Computed values

chromium arsenate (CrAsO$_{4}$) (Imma)
functional: r2SCAN+U
elastic shear modulus: 63.7 GPa
Young's modulus of elasticity: 159 GPa
negative ratio of transverse to axial strain: 0.24
crystallographic density D$_{x}$: 4.13 g/cm3
inverse volume compressibility: 102 GPa
elastic anisotropy index Aᵁ: 0.35

SrGe$_{2}$S$_{5}$ (Fd$\bar{3}$m)
functional: r2SCAN+rVV10
ΔE$_{hull}$: 3 meV/atom
cohesive energy: 4.13 eV per atom
crystallographic density D$_{x}$: 3.31 g/cm3